DFT results

Q: What does AM05 give for tetragonal Sr2NbZrO6 in P4/mmm (at 10 GPa)?
A: The V/N is 12.9 Å3/atom.